{"formula": "alpha-Hf2O9P2", "sg": "C2/m, no. 12", "case": "(001) face, HfO3 termination above OP", "xc": "r2SCAN", "surface formation energy [J/m²]": 0.9}
{"formula": "Mg2Cd3TeS4", "sg": "I-4m2", "case": "(100) surface, ending in Mg2Cd3TeS4 over Mg2Cd3TeS4", "xc": "r2SCAN+rVV10", "surface formation energy [J/m²]": 0.6}
{"formula": "Au2EuSi2", "sg": "I4/mmm, no. 139", "case": "(103) face, Au termination above Si", "xc": "r2SCAN", "surface formation energy [J/m²]": 0.9}
{"formula": "Ta5Sb4", "sg": "I4/m, no. 87", "case": "(110) face, Sb termination above Ta", "xc": "r2SCAN", "surface formation energy [J/m²]": 0.8}
{"formula": "Nb2Te", "sg": "P4/nmm", "case": "(001) surface, ending in Te over Nb", "xc": "r2SCAN+rVV10", "surface formation energy [J/m²]": 0.3}
{"formula": "Fe3Si2O8", "sg": "P21/c", "case": "(101) surface, ending in O over O and SiO2", "xc": "r2SCAN+U", "surface formation energy [J/m²]": 0.9}
{"formula": "Ca2SbF", "sg": "Cmce", "case": "(110) surface, ending in F over Ca", "xc": "r2SCAN+rVV10", "surface formation energy [J/m²]": 0.9}
{"formula": "Zn2Ge3O8", "sg": "P4332", "case": "(100) surface, ending in half a plane of Zn over Ge3O8, 2 Zn, Ge3O8, 2 Zn, Ge3O8, 2 Zn and Ge3O8", "xc": "r2SCAN", "surface formation energy [J/m²]": 1.2}
{"formula": "CuZrSi2", "sg": "P4/nmm, no. 129", "case": "(102) face, CuSi termination above Zr", "xc": "r2SCAN", "surface formation energy [J/m²]": 1.7}
{"formula": "SnGa4Ba4Se12", "sg": "P-421c, no. 114", "case": "(001) face, 2 Se termination above 2 Se", "xc": "r2SCAN+rVV10", "surface formation energy [J/m²]": 0.6}
{"formula": "La4N2Se3", "sg": "C2/c, no. 15", "case": "(100) face, a half-occupied layer of Se termination above Se and La", "xc": "r2SCAN+rVV10", "surface formation energy [J/m²]": 0.8}
{"formula": "RhCoAs", "sg": "Pnma, no. 62", "case": "(001) face, Rh termination above As", "xc": "r2SCAN", "surface formation energy [J/m²]": 1.5}
{"formula": "AlTaNi2", "sg": "Fm-3m, no. 225", "case": "(110) face, AlTaNi2 termination above AlTaNi2", "xc": "r2SCAN", "surface formation energy [J/m²]": 2.2}
{"formula": "Ca2TeO5", "sg": "C2/c", "case": "(11-2) surface, ending in O over 2 O", "xc": "r2SCAN", "surface formation energy [J/m²]": 0.9}
{"formula": "Ru2CaAs2", "sg": "I4/mmm, no. 139", "case": "(103) face, Ru termination above As", "xc": "r2SCAN", "surface formation energy [J/m²]": 1.1}
{"formula": "Zn20Fe2Zr", "sg": "Fd-3m, no. 227", "case": "(100) face, a half-occupied layer of Fe2Zn2 termination above Zn", "xc": "r2SCAN", "surface formation energy [J/m²]": 1.4}
{"formula": "Zn2CuLa", "sg": "Cmcm, no. 63", "case": "(021) face, La termination above Zn", "xc": "r2SCAN", "surface formation energy [J/m²]": 1.2}
{"formula": "D019 Al3La", "case": "(10-10) face, La termination above Al", "xc": "r2SCAN", "surface formation energy [J/m²]": 1.0}
{"formula": "Hg5Te4Se", "sg": "R3m, no. 160", "case": "(11-20) face, Hg5Te4Se termination above Hg5Te4Se", "xc": "r2SCAN+rVV10", "surface formation energy [J/m²]": 0.2}
{"formula": "VNb4Si3", "sg": "I4/mcm, no. 140", "case": "(101) face, Nb termination above Si", "xc": "r2SCAN", "surface formation energy [J/m²]": 2.4}
{"formula": "RhNiSr3O6", "sg": "R-3c, no. 167", "case": "(11-20) face, 2 Sr termination above 2 O", "xc": "r2SCAN", "surface formation energy [J/m²]": 1.1}
{"formula": "SnCuRhHf", "sg": "F-43m, no. 216", "case": "(110) face, SnCuRhHf termination above SnCuRhHf", "xc": "r2SCAN", "surface formation energy [J/m²]": 1.5}
{"formula": "SrPdP", "sg": "P63/mmc", "case": "(10-12) surface, ending in PdP over 2 Sr", "xc": "r2SCAN", "surface formation energy [J/m²]": 0.9}
{"formula": "HgCdTe2", "sg": "Pmn21", "case": "(100) surface, ending in HgCdTe2 over HgCdTe2", "xc": "r2SCAN+rVV10", "surface formation energy [J/m²]": 0.3}